Simulation summary

At the LDA level, Zn3Cd2MgO6 (space group R3, No. 146) (remark: doubtful: it includes the strain energy of another functional's geometry) shows an energy of mixing from MgZnO2 and CdZnO2 in the P3m1 structure of -2.911 meV/atom.